Simulation summary

With r²SCAN, we obtain for YPt2In (P21/m) a density of electronic states at ε<sub>F</sub> of 0.43 per eV per atom.
Calculations on YMn₂Si (No. 160) with r²SCAN yield a density of electronic states at ε<sub>F</sub> of 0.44 per eV per atom.
Calculations on Sr<sub>3</sub>RhBi (C2/m) with r2SCAN+rVV10 yield a density of electronic states at ε<sub>F</sub> of 0.26 per eV per atom.
With r2SCAN+rVV10, we obtain for Sc4SnTe4 (C2/m) a density of electronic states at ε<sub>F</sub> of 0.13 per eV per atom.
With r²SCAN, we obtain for MgRh2Al10 (Cmcm) a density of electronic states at ε<sub>F</sub> of 0.21 per eV per atom.
Calculations on CaEu2AsBr3 (P4/mmm) with r2SCAN+rVV10 yield a density of electronic states at ε<sub>F</sub> of 0.053 per eV per atom.
Calculations on Sr<sub>2</sub>ScPd<sub>4</sub>Sb<sub>3</sub> (P-4m2) with r²SCAN yield a density of electronic states at ε<sub>F</sub> of 0.61 per eV per atom.
With r²SCAN, we obtain for Ti<sub>2</sub>Te (Cmcm) a density of electronic states at ε<sub>F</sub> of 0.60 per eV per atom.
With r²SCAN, we obtain for TbRhSi<sub>3</sub> (I4mm) a density of electronic states at ε<sub>F</sub> of 0.29 per eV per atom.
Calculations on VNiRh<sub>2</sub> (R-3m) with r²SCAN yield a density of electronic states at ε<sub>F</sub> of 0.64 per eV per atom.
With r²SCAN, we obtain for MnTi<sub>3</sub>S<sub>6</sub> (R-3) a density of electronic states at ε<sub>F</sub> of 0.44 per eV per atom.
With r²SCAN, we obtain for LaAu8Al2 (P-1) a density of electronic states at ε<sub>F</sub> of 0.31 per eV per atom.
Calculations on Ag3RuI2Cl6 (C2/m) with r2SCAN+rVV10 yield a density of electronic states at ε<sub>F</sub> of 0.40 per eV per atom.
With r²SCAN, we obtain for Ca2CuAu (P21/m) a density of electronic states at ε<sub>F</sub> of 0.55 per eV per atom.
Calculations on La<sub>2</sub>FeIn<sub>8</sub> (P4/mmm) with r²SCAN yield a density of electronic states at ε<sub>F</sub> of 0.34 per eV per atom.
Calculations on Ag3Au3Sn2 (C2/m) with r²SCAN yield a density of electronic states at ε<sub>F</sub> of 0.29 per eV per atom.
Calculations on Y<sub>5</sub>CoSe<sub>4</sub> (I4/m) with r²SCAN yield a density of electronic states at ε<sub>F</sub> of 0.13 per eV per atom.
Calculations on Sr<sub>3</sub>Ni<sub>7</sub>N<sub>4</sub> (Immm) with r²SCAN yield a density of electronic states at ε<sub>F</sub> of 0.35 per eV per atom.
Calculations on TiRu3Al2 (P4/mmm) with r²SCAN yield a density of electronic states at ε<sub>F</sub> of 0.69 per eV per atom.
Calculations on Ca6PtAu (Amm2) with r²SCAN yield a density of electronic states at ε<sub>F</sub> of 0.71 per eV per atom.
Calculations on Ba2RhRuO6 (C2/m) with r²SCAN yield a density of electronic states at ε<sub>F</sub> of 0.098 per eV per atom.
Calculations on Y<sub>5</sub>PtIn<sub>2</sub> (Pbam) with r²SCAN yield a density of electronic states at ε<sub>F</sub> of 0.75 per eV per atom.
Calculations on MnNi<sub>6</sub>Cu<sub>5</sub> (P2/m) with r²SCAN yield a density of electronic states at ε<sub>F</sub> of 0.77 per eV per atom.
With r²SCAN, we obtain for Mg<sub>3</sub>Au<sub>2</sub>Ga<sub>2</sub> (Cmmm) a density of electronic states at ε<sub>F</sub> of 0.30 per eV per atom.